{"compound": "Mo–N bond breaking by OH⁻(aq) in the MoO2(OH)-NHMoO2OH cluster model of an oxidized Mo nitride surface", "system": "3 further explicit waters, etchant at 1 mol/L, hydrolysis", "method": "ωB97M-V/SMD//B3LYP-D4", "remark": "this method missed its lab check; the metal has fewer neighbors than in many solids, so may react far more easily than its film; the metal may hold too few waters; ωB97M-V's barriers on metals are below measured ones; forms with a further bridge, which can be much lower, were left out", "gas-phase electronic energy component of the Gibbs free energy of activation at 25 °C [kJ mol⁻¹]": 15.9, "implicit solvation term in ΔG‡ (25 °C) [kJ mol⁻¹]": 4.4, "zero-point component ΔE_ZPE of the Gibbs activation energy at 25 °C [kJ mol⁻¹]": -14.0, "thermal enthalpy term in the activation free energy at 25 °C [kJ mol⁻¹]": 2.1, "entropic contribution (−TΔS‡) to the Gibbs free energy of activation at 25 °C [kJ mol⁻¹]": -5.2}